Relaxed structures from a DFT study of Mg on Si's site at the Si core of the Frank partial of vacancy type in SiC (P63mc)

They can include metastable forms and reference structures, such as a clean host or a free molecule. Learned potentials proposed many of the starting structures, and made any amorphous part.

The defect in the perfect supercell (C384MgSi383, charge +2, net moment 2.2 μB), relaxed in r2SCAN:
768
Lattice="15.992 -20.1532 0 15.992 20.1532 0 0 0 12.3107" pbc="T T T"
C 17.771 -15.734 0
Si 15.992 -15.111 -0.001
C 10.662 -13.227 0.001
C 15.993 -13.225 0.001
C 21.325 -13.226 0.001
Si 14.216 -12.594 0
Si 19.548 -12.594 0
C 8.887 -10.702 0.001
C 14.217 -10.701 0.001
C 19.547 -10.701 0.001
Si 10.664 -10.078 0.002
Si 15.994 -10.076 0.002
Si 21.324 -10.077 0.002
C 10.664 -8.19 0.001
C 15.994 -8.189 0.001
C 21.323 -8.189 0.001
Si 7.114 -7.562 0
Si 12.442 -7.558 0.001
Si 17.771 -7.558 0.002
Si 23.1 -7.558 0.002
C 7.116 -5.666 -0.001
C 12.442 -5.664 0.001
C 17.77 -5.664 0.001
C 23.099 -5.664 0.001
Si 10.666 -5.04 -0.001
Si 15.994 -5.039 0
Si 21.322 -5.039 0.001
Si 26.649 -5.04 0.001
C 10.668 -3.152 0
C 15.994 -3.151 0.001
C 21.322 -3.151 0.002
C 26.648 -3.151 0.001
Si 8.894 -2.519 -0.001
Si 14.218 -2.52 0
Si 19.545 -2.52 0.001
Si 24.87 -2.519 0.002
C 8.889 -0.625 0
C 14.218 -0.626 0.001
C 19.546 -0.626 0.001
C 24.875 -0.625 0.002
Si 5.345 0.003 -0.001
Si 10.668 0 0.001
Si 15.995 -0.001 0.002
Si 21.322 -0.001 0.002
Si 26.649 0.002 0.002
C 5.337 1.89 0
C 10.665 1.887 0
C 15.994 1.887 0.001
C 21.323 1.887 0.001
C 26.653 1.888 0.001
Si 7.116 2.521 0
Si 12.442 2.518 0.001
Si 17.771 2.518 0.002
Si 23.099 2.519 0.002
Si 28.427 2.522 0.001
C 7.111 4.414 0
C 12.441 4.412 0.001
C 17.771 4.412 0.001
C 23.101 4.413 0.001
C 28.43 4.415 0.001
Si 10.664 5.037 0
Si 15.994 5.035 0
Si 21.323 5.036 0
Si 26.652 5.039 0.001
C 10.663 6.925 0.001
C 15.994 6.924 0.001
C 21.325 6.925 0.001
Si 8.886 7.557 0
Si 14.216 7.553 0.001
Si 19.547 7.554 0
Si 24.877 7.557 0
C 14.216 9.449 0.001
C 19.548 9.449 0.001
C 8.885 9.451 0.001
Si 10.662 10.073 0.002
Si 15.994 10.068 0.002
Si 21.326 10.069 0
C 10.661 11.963 0.001
C 15.993 11.959 0
Si 12.436 12.591 0.002
Si 17.772 12.584 -0.001
C 12.437 14.488 0.001
C 17.771 14.484 -0.001
Si 15.1 -17.625 1.54
C 15.104 -15.734 1.54
Si 13.325 -15.112 1.539
Si 18.661 -15.111 1.539
C 13.328 -13.226 1.54
C 18.659 -13.225 1.54
Si 11.55 -12.595 1.539
Si 16.882 -12.594 1.539
C 11.551 -10.701 1.54
C 16.882 -10.701 1.54
C 22.212 -10.701 1.54
Si 7.999 -10.08 1.54
Si 13.329 -10.077 1.54
Si 18.659 -10.077 1.541
C 8 -8.191 1.54
C 13.329 -8.189 1.54
C 18.659 -8.189 1.54
C 23.988 -8.19 1.54
Si 9.777 -7.559 1.54
Si 15.106 -7.558 1.54
Si 20.435 -7.558 1.541
Si 25.764 -7.559 1.541
C 9.778 -5.664 1.539
C 15.106 -5.664 1.54
C 20.435 -5.664 1.54
C 25.764 -5.664 1.54
Si 8.003 -5.041 1.539
Si 13.33 -5.039 1.539
Si 18.658 -5.039 1.539
Si 23.985 -5.04 1.54
C 2.887 -3.227 1.54
C 8.007 -3.152 1.539
C 13.331 -3.151 1.54
C 18.658 -3.151 1.54
C 23.985 -3.151 1.54
C 29.311 -3.15 1.54
Si 6.235 -2.518 1.539
Si 11.555 -2.519 1.539
Si 16.882 -2.52 1.539
Si 22.208 -2.519 1.54
Si 27.53 -2.518 1.54
C 6.226 -0.624 1.54
C 11.553 -0.625 1.54
C 16.882 -0.626 1.54
C 22.21 -0.625 1.54
C 27.539 -0.624 1.54
C 0.891 -0.402 1.54
Si 2.699 0.02 1.54
Si 8.005 0.001 1.54
Si 13.331 -0.001 1.54
Si 18.658 -0.001 1.541
Si 23.985 0 1.541
Si 29.312 0.005 1.541
C 2.678 1.912 1.54
C 8.001 1.888 1.539
C 13.329 1.887 1.54
C 18.659 1.887 1.54
C 23.988 1.888 1.54
C 29.318 1.89 1.54
Si 4.46 2.53 1.54
Si 9.778 2.519 1.54
Si 15.106 2.518 1.54
Si 20.435 2.518 1.541
Si 25.763 2.52 1.541
C 4.448 4.42 1.539
C 9.776 4.413 1.539
C 15.105 4.412 1.54
C 20.436 4.412 1.54
C 25.765 4.414 1.54
Si 8 5.039 1.539
Si 13.329 5.036 1.539
Si 18.659 5.035 1.539
Si 23.988 5.037 1.539
C 7.998 6.926 1.54
C 13.328 6.924 1.54
C 18.659 6.924 1.54
C 23.99 6.925 1.54
Si 6.221 7.558 1.539
Si 11.551 7.555 1.539
Si 16.882 7.553 1.539
Si 22.213 7.555 1.539
C 11.55 9.45 1.54
C 16.882 9.448 1.54
C 22.213 9.45 1.54
Si 7.997 10.075 1.541
Si 13.327 10.07 1.541
Si 18.66 10.068 1.54
C 13.326 11.96 1.54
C 18.661 11.959 1.54
Si 15.101 12.584 1.54
Si 20.444 12.577 1.54
C 15.101 14.483 1.54
C 20.459 14.469 1.539
Si 13.322 15.111 1.54
Si 18.673 15.079 1.539
Mg 16.886 17.63 1.54
Si 15.978 -20.133 3.104
C 15.988 -18.241 3.088
Si 17.773 -17.626 3.082
C 17.771 -15.734 3.079
Si 15.992 -15.111 3.079
C 10.662 -13.227 3.079
C 15.993 -13.225 3.079
C 21.325 -13.226 3.079
Si 14.216 -12.594 3.078
Si 19.548 -12.594 3.079
C 8.887 -10.702 3.079
C 14.217 -10.701 3.079
C 19.547 -10.701 3.079
Si 10.664 -10.078 3.079
Si 15.994 -10.076 3.079
Si 21.324 -10.077 3.08
C 10.664 -8.19 3.079
C 15.994 -8.189 3.079
C 21.323 -8.189 3.079
Si 7.114 -7.562 3.079
Si 12.442 -7.558 3.079
Si 17.771 -7.558 3.079
Si 23.1 -7.558 3.079
C 7.116 -5.666 3.079
C 12.442 -5.664 3.078
C 17.77 -5.664 3.079
C 23.099 -5.664 3.079
Si 5.342 -5.045 3.082
Si 10.666 -5.04 3.078
Si 15.994 -5.039 3.078
Si 21.322 -5.039 3.078
Si 26.649 -5.04 3.079
C 5.363 -3.155 3.088
C 10.668 -3.152 3.079
C 15.994 -3.151 3.079
C 21.322 -3.151 3.079
C 26.648 -3.151 3.079
Si 3.586 -2.513 3.1
Si 8.894 -2.519 3.079
Si 14.218 -2.52 3.078
Si 19.545 -2.52 3.078
Si 24.87 -2.519 3.079
C 3.564 -0.622 3.082
C 8.889 -0.625 3.079
C 14.218 -0.626 3.079
C 19.546 -0.626 3.079
C 24.875 -0.625 3.079
C 30.202 -0.622 3.083
Si 5.345 0.003 3.081
Si 10.668 -0.001 3.079
Si 15.995 -0.001 3.079
Si 21.322 -0.001 3.08
Si 26.649 0.002 3.08
C 5.337 1.89 3.079
C 10.665 1.887 3.078
C 15.994 1.887 3.079
C 21.323 1.887 3.079
C 26.653 1.888 3.079
Si 7.116 2.521 3.08
Si 12.442 2.518 3.079
Si 17.771 2.518 3.079
Si 23.099 2.519 3.079
Si 28.427 2.522 3.08
C 7.111 4.414 3.079
C 12.441 4.412 3.078
C 17.771 4.412 3.079
C 23.101 4.413 3.079
C 28.43 4.415 3.079
Si 5.336 5.041 3.08
Si 10.664 5.037 3.078
Si 15.994 5.035 3.078
Si 21.323 5.036 3.078
Si 26.652 5.039 3.078
C 10.663 6.925 3.079
C 15.994 6.924 3.079
C 21.325 6.925 3.079
Si 8.886 7.557 3.078
Si 14.216 7.553 3.078
Si 19.547 7.554 3.078
Si 24.877 7.557 3.078
C 14.216 9.449 3.079
C 19.548 9.449 3.079
C 8.885 9.451 3.079
Si 10.662 10.073 3.079
Si 15.994 10.068 3.079
Si 21.326 10.069 3.081
C 10.661 11.963 3.079
C 15.993 11.959 3.08
C 21.328 11.958 3.081
Si 12.436 12.591 3.079
Si 17.772 12.584 3.081
C 12.437 14.488 3.079
C 17.771 14.484 3.08
Si 15.986 15.078 3.088
Si 14.181 17.64 3.09
C 15.884 16.926 3.263
Si 15.096 -17.622 4.629
C 15.102 -15.732 4.62
Si 13.324 -15.111 4.618
Si 18.66 -15.112 4.618
C 13.327 -13.225 4.618
C 18.659 -13.226 4.618
Si 11.55 -12.595 4.617
Si 16.882 -12.594 4.617
C 11.551 -10.701 4.618
C 16.882 -10.701 4.618
C 22.212 -10.701 4.618
Si 7.999 -10.079 4.619
Si 13.329 -10.077 4.618
Si 18.659 -10.077 4.618
C 8 -8.191 4.618
C 13.329 -8.189 4.617
C 18.659 -8.189 4.617
C 23.988 -8.19 4.618
Si 9.777 -7.559 4.618
Si 15.106 -7.558 4.618
Si 20.435 -7.558 4.618
Si 25.764 -7.56 4.618
C 9.778 -5.664 4.618
C 15.106 -5.664 4.617
C 20.435 -5.664 4.618
C 25.764 -5.664 4.618
Si 8.004 -5.041 4.619
Si 13.33 -5.039 4.617
Si 18.658 -5.039 4.617
Si 23.985 -5.04 4.617
C 8.009 -3.152 4.62
C 13.331 -3.151 4.617
C 18.658 -3.151 4.618
C 23.985 -3.151 4.618
C 29.295 -3.156 4.635
C 2.671 -3.149 4.621
Si 6.238 -2.516 4.628
Si 11.556 -2.519 4.617
Si 16.882 -2.52 4.617
Si 22.208 -2.519 4.617
Si 27.522 -2.516 4.622
C 0.89 -0.622 4.623
C 6.227 -0.624 4.62
C 11.554 -0.625 4.617
C 16.882 -0.626 4.618
C 22.21 -0.625 4.618
C 27.537 -0.624 4.62
Si 2.671 0.005 4.621
Si 8.005 0.001 4.619
Si 13.331 -0.001 4.618
Si 18.658 -0.001 4.618
Si 23.985 0 4.619
Si 29.311 0.004 4.624
C 2.668 1.89 4.618
C 8.001 1.888 4.618
C 13.329 1.887 4.617
C 18.659 1.887 4.617
C 23.988 1.888 4.618
C 29.316 1.89 4.62
Si 4.448 2.522 4.618
Si 9.778 2.519 4.618
Si 15.106 2.518 4.618
Si 20.435 2.518 4.618
Si 25.763 2.52 4.619
C 4.444 4.415 4.617
C 9.776 4.413 4.617
C 15.106 4.412 4.617
C 20.436 4.412 4.617
C 25.765 4.414 4.618
Si 8 5.038 4.617
Si 13.329 5.036 4.617
Si 18.659 5.035 4.617
Si 23.988 5.037 4.617
C 7.998 6.926 4.618
C 13.328 6.924 4.618
C 18.659 6.924 4.618
C 23.99 6.925 4.618
Si 6.221 7.558 4.618
Si 11.551 7.555 4.617
Si 16.882 7.553 4.617
Si 22.213 7.555 4.618
C 11.55 9.449 4.618
C 16.883 9.448 4.618
C 22.214 9.449 4.619
Si 7.997 10.075 4.619
Si 13.326 10.068 4.618
Si 18.66 10.07 4.619
C 13.324 11.958 4.618
C 18.66 11.961 4.618
Si 15.101 12.576 4.623
Si 20.438 12.591 4.619
C 15.092 14.468 4.634
C 20.437 14.489 4.617
Si 13.319 15.107 4.62
Si 18.662 15.111 4.619
Si 16.889 17.64 4.646
Si 15.99 -20.149 6.162
C 15.992 -18.263 6.158
Si 17.77 -17.63 6.158
C 17.77 -15.738 6.156
Si 15.993 -15.111 6.158
C 10.662 -13.227 6.157
C 15.994 -13.225 6.157
C 21.325 -13.227 6.156
Si 14.216 -12.594 6.156
Si 19.548 -12.594 6.156
C 8.887 -10.702 6.157
C 14.217 -10.701 6.156
C 19.547 -10.701 6.157
Si 10.664 -10.078 6.157
Si 15.994 -10.076 6.157
Si 21.324 -10.077 6.157
C 10.664 -8.19 6.156
C 15.994 -8.189 6.156
C 21.323 -8.189 6.156
Si 7.112 -7.559 6.157
Si 12.442 -7.558 6.157
Si 17.771 -7.557 6.157
Si 23.099 -7.559 6.157
C 7.111 -5.664 6.156
C 12.442 -5.664 6.156
C 17.77 -5.664 6.156
C 23.099 -5.664 6.156
Si 5.336 -5.04 6.157
Si 10.667 -5.04 6.156
Si 15.994 -5.039 6.155
Si 21.321 -5.039 6.156
Si 26.647 -5.041 6.157
C 5.338 -3.15 6.158
C 10.668 -3.152 6.157
C 15.995 -3.151 6.156
C 21.322 -3.151 6.157
C 26.645 -3.153 6.16
Si 3.564 -2.517 6.161
Si 8.895 -2.519 6.158
Si 14.219 -2.52 6.155
Si 19.545 -2.52 6.156
Si 24.868 -2.518 6.157
C 3.558 -0.623 6.157
C 8.89 -0.625 6.157
C 14.218 -0.626 6.156
C 19.546 -0.626 6.157
C 24.874 -0.625 6.157
C 30.206 -0.624 6.158
Si 5.338 0.003 6.158
Si 10.668 0 6.157
Si 15.995 -0.001 6.157
Si 21.322 -0.001 6.157
Si 26.648 0.001 6.159
C 5.334 1.889 6.156
C 10.665 1.887 6.156
C 15.994 1.887 6.156
C 21.323 1.887 6.156
C 26.651 1.888 6.157
Si 7.113 2.521 6.157
Si 12.442 2.518 6.157
Si 17.771 2.518 6.157
Si 23.099 2.519 6.157
Si 28.426 2.522 6.159
C 7.11 4.414 6.156
C 12.441 4.412 6.156
C 17.771 4.412 6.156
C 23.1 4.413 6.156
C 28.43 4.415 6.157
Si 5.334 5.039 6.156
Si 10.664 5.037 6.156
Si 15.994 5.035 6.155
Si 21.323 5.036 6.156
Si 26.652 5.039 6.156
C 10.663 6.925 6.156
C 15.994 6.924 6.156
C 21.324 6.925 6.157
Si 8.886 7.557 6.156
Si 14.216 7.553 6.156
Si 19.548 7.555 6.156
Si 24.877 7.557 6.156
C 14.217 9.448 6.157
C 19.548 9.45 6.157
C 8.885 9.451 6.157
Si 10.661 10.073 6.157
Si 15.995 10.067 6.158
Si 21.326 10.073 6.157
C 10.66 11.962 6.157
C 15.995 11.957 6.159
C 21.326 11.963 6.156
Si 12.436 12.59 6.158
Si 17.771 12.59 6.157
C 12.433 14.486 6.159
C 17.77 14.488 6.156
Si 15.992 15.107 6.16
C 15.986 16.997 6.177
Si 14.209 17.635 6.161
Si 15.102 -17.63 7.696
C 15.104 -15.737 7.695
Si 13.326 -15.113 7.695
Si 18.66 -15.113 7.695
C 13.328 -13.226 7.695
C 18.659 -13.226 7.695
Si 11.55 -12.595 7.695
Si 16.883 -12.593 7.695
C 11.552 -10.701 7.695
C 16.882 -10.7 7.695
C 22.212 -10.702 7.695
Si 7.999 -10.078 7.696
Si 13.329 -10.077 7.696
Si 18.659 -10.076 7.696
C 7.999 -8.19 7.695
C 13.329 -8.189 7.695
C 18.659 -8.189 7.695
C 23.988 -8.19 7.695
Si 9.777 -7.558 7.695
Si 15.106 -7.558 7.696
Si 20.435 -7.558 7.696
Si 25.763 -7.56 7.696
C 9.777 -5.664 7.695
C 15.106 -5.664 7.695
C 20.435 -5.664 7.695
C 25.762 -5.665 7.695
Si 8.001 -5.04 7.694
Si 13.33 -5.04 7.694
Si 18.658 -5.039 7.695
Si 23.984 -5.04 7.695
C 2.671 -3.15 7.695
C 8.002 -3.151 7.695
C 13.331 -3.152 7.695
C 18.658 -3.151 7.695
C 23.983 -3.152 7.696
C 29.312 -3.153 7.696
Si 6.228 -2.518 7.695
Si 11.557 -2.519 7.694
Si 16.882 -2.52 7.695
Si 22.206 -2.519 7.695
Si 27.534 -2.518 7.695
C 0.892 -0.623 7.695
C 6.224 -0.624 7.695
C 11.554 -0.625 7.695
C 16.882 -0.626 7.695
C 22.209 -0.625 7.696
C 27.54 -0.625 7.696
Si 2.67 0.004 7.695
Si 8.003 0.001 7.695
Si 13.331 -0.001 7.696
Si 18.658 -0.001 7.696
Si 23.984 0 7.696
Si 29.314 0.002 7.696
C 2.668 1.89 7.695
C 8 1.888 7.695
C 13.33 1.887 7.695
C 18.659 1.887 7.695
C 23.987 1.888 7.696
C 29.317 1.889 7.695
Si 4.446 2.522 7.695
Si 9.777 2.519 7.695
Si 15.107 2.518 7.696
Si 20.435 2.518 7.696
Si 25.762 2.521 7.696
C 4.444 4.415 7.695
C 9.775 4.413 7.695
C 15.106 4.412 7.695
C 20.436 4.412 7.695
C 25.765 4.414 7.695
Si 7.999 5.038 7.694
Si 13.329 5.036 7.694
Si 18.659 5.035 7.695
Si 23.987 5.038 7.695
C 7.998 6.926 7.695
C 13.328 6.924 7.695
C 18.66 6.924 7.695
C 23.989 6.926 7.695
Si 6.221 7.558 7.695
Si 11.551 7.555 7.695
Si 16.883 7.553 7.695
Si 22.212 7.556 7.695
C 11.551 9.45 7.695
C 16.884 9.447 7.695
C 22.213 9.451 7.695
Si 7.997 10.075 7.696
Si 13.327 10.07 7.696
Si 18.66 10.072 7.696
C 13.327 11.96 7.695
C 18.66 11.963 7.695
Si 15.103 12.587 7.696
Si 20.438 12.593 7.695
C 15.101 14.484 7.695
C 20.437 14.49 7.695
Si 13.323 15.11 7.695
Si 18.661 15.112 7.695
Si 16.89 17.639 7.695
Si 15.99 -20.149 9.229
C 15.992 -18.263 9.232
Si 17.771 -17.63 9.233
C 17.77 -15.738 9.234
Si 15.993 -15.111 9.232
C 10.662 -13.227 9.234
C 15.994 -13.225 9.234
C 21.325 -13.227 9.234
Si 14.216 -12.594 9.233
Si 19.548 -12.594 9.233
C 8.887 -10.702 9.234
C 14.217 -10.701 9.234
C 19.547 -10.701 9.234
Si 10.664 -10.078 9.234
Si 15.994 -10.076 9.235
Si 21.324 -10.077 9.235
C 10.664 -8.19 9.233
C 15.994 -8.189 9.234
C 21.323 -8.189 9.234
Si 7.112 -7.559 9.234
Si 12.442 -7.558 9.234
Si 17.771 -7.557 9.235
Si 23.099 -7.559 9.235
C 7.111 -5.664 9.233
C 12.442 -5.664 9.233
C 17.77 -5.664 9.234
C 23.099 -5.664 9.235
Si 5.336 -5.04 9.232
Si 10.667 -5.04 9.232
Si 15.994 -5.039 9.233
Si 21.321 -5.039 9.234
Si 26.647 -5.041 9.233
C 5.338 -3.15 9.232
C 10.668 -3.152 9.233
C 15.995 -3.151 9.234
C 21.322 -3.151 9.235
C 26.645 -3.153 9.231
Si 3.564 -2.517 9.229
Si 8.895 -2.519 9.23
Si 14.219 -2.52 9.233
Si 19.545 -2.52 9.234
Si 24.868 -2.518 9.233
C 3.558 -0.623 9.233
C 8.89 -0.625 9.233
C 14.218 -0.626 9.234
C 19.546 -0.626 9.235
C 24.874 -0.625 9.234
C 30.206 -0.624 9.234
Si 5.338 0.003 9.233
Si 10.668 0 9.234
Si 15.995 -0.001 9.235
Si 21.322 -0.001 9.235
Si 26.648 0.001 9.233
C 5.334 1.889 9.233
C 10.665 1.887 9.233
C 15.994 1.887 9.234
C 21.323 1.887 9.234
C 26.651 1.888 9.234
Si 7.113 2.521 9.234
Si 12.442 2.518 9.234
Si 17.771 2.518 9.235
Si 23.099 2.519 9.235
Si 28.426 2.522 9.233
C 7.11 4.414 9.233
C 12.441 4.412 9.234
C 17.771 4.412 9.234
C 23.1 4.413 9.234
C 28.43 4.415 9.233
Si 5.334 5.039 9.233
Si 10.664 5.037 9.233
Si 15.994 5.035 9.233
Si 21.323 5.036 9.233
Si 26.652 5.039 9.233
C 10.663 6.925 9.234
C 15.994 6.924 9.234
C 21.324 6.925 9.234
Si 8.886 7.557 9.233
Si 14.216 7.553 9.233
Si 19.548 7.555 9.233
Si 24.877 7.557 9.233
C 14.217 9.448 9.234
C 19.548 9.45 9.234
C 8.885 9.451 9.234
Si 10.661 10.073 9.235
Si 15.995 10.067 9.234
Si 21.326 10.073 9.234
C 10.66 11.962 9.234
C 15.995 11.957 9.232
C 21.326 11.963 9.233
Si 12.436 12.59 9.233
Si 17.771 12.59 9.233
C 12.433 14.486 9.232
C 17.77 14.488 9.234
Si 15.992 15.107 9.23
C 15.986 16.997 9.214
Si 14.209 17.635 9.23
Si 16.889 17.641 10.744
Si 15.096 -17.622 10.762
C 15.102 -15.732 10.77
Si 13.324 -15.111 10.771
Si 18.66 -15.112 10.771
C 13.327 -13.225 10.773
C 18.659 -13.226 10.773
Si 11.55 -12.595 10.772
Si 16.882 -12.594 10.772
C 11.551 -10.701 10.773
C 16.882 -10.701 10.773
C 22.212 -10.701 10.773
Si 7.999 -10.079 10.773
Si 13.329 -10.077 10.773
Si 18.659 -10.077 10.774
C 8 -8.191 10.772
C 13.329 -8.189 10.773
C 18.659 -8.189 10.773
C 23.988 -8.19 10.773
Si 9.777 -7.559 10.773
Si 15.106 -7.558 10.773
Si 20.435 -7.558 10.774
Si 25.764 -7.56 10.774
C 9.778 -5.664 10.772
C 15.106 -5.664 10.773
C 20.435 -5.664 10.773
C 25.764 -5.664 10.773
Si 8.004 -5.041 10.77
Si 13.33 -5.039 10.772
Si 18.658 -5.039 10.772
Si 23.985 -5.04 10.773
C 8.008 -3.152 10.77
C 13.331 -3.151 10.773
C 18.658 -3.151 10.773
C 23.985 -3.151 10.774
C 29.295 -3.155 10.756
C 2.671 -3.149 10.769
Si 6.238 -2.516 10.761
Si 11.556 -2.519 10.772
Si 16.882 -2.52 10.772
Si 22.208 -2.519 10.773
Si 27.522 -2.516 10.769
C 0.891 -0.622 10.768
C 6.227 -0.624 10.77
C 11.554 -0.625 10.772
C 16.882 -0.626 10.773
C 22.21 -0.625 10.774
C 27.537 -0.624 10.772
Si 2.671 0.005 10.77
Si 8.005 0.001 10.772
Si 13.331 -0.001 10.773
Si 18.658 -0.001 10.774
Si 23.985 0 10.774
Si 29.311 0.003 10.768
C 2.668 1.89 10.773
C 8.001 1.888 10.772
C 13.329 1.887 10.773
C 18.659 1.887 10.773
C 23.988 1.888 10.773
C 29.316 1.89 10.771
Si 4.448 2.522 10.772
Si 9.778 2.519 10.773
Si 15.106 2.518 10.773
Si 20.435 2.518 10.774
Si 25.763 2.52 10.773
C 4.445 4.415 10.772
C 9.776 4.413 10.772
C 15.106 4.412 10.773
C 20.436 4.412 10.773
C 25.765 4.414 10.773
Si 8 5.038 10.771
Si 13.329 5.036 10.772
Si 18.659 5.035 10.772
Si 23.988 5.037 10.772
C 7.998 6.926 10.773
C 13.328 6.924 10.773
C 18.659 6.924 10.773
C 23.99 6.925 10.773
Si 6.221 7.558 10.772
Si 11.551 7.555 10.772
Si 16.882 7.553 10.772
Si 22.213 7.555 10.772
C 11.55 9.449 10.773
C 16.883 9.448 10.773
C 22.214 9.449 10.772
Si 7.997 10.075 10.774
Si 13.326 10.068 10.774
Si 18.66 10.07 10.773
C 13.324 11.958 10.773
C 18.66 11.961 10.772
Si 15.101 12.576 10.768
Si 20.438 12.591 10.772
C 15.093 14.468 10.756
C 20.437 14.489 10.773
Si 13.319 15.108 10.77
Si 18.662 15.111 10.771
C 15.884 16.926 12.127
Si 15.978 -20.133 12.287
C 15.988 -18.241 12.303
Si 17.773 -17.626 12.308
Si 5.342 -5.045 12.307
C 5.363 -3.155 12.302
Si 3.586 -2.513 12.29
C 3.564 -0.622 12.308
C 30.202 -0.622 12.309
Si 5.336 5.041 12.309
C 21.328 11.959 12.308
Si 15.986 15.078 12.302
Si 14.181 17.64 12.301
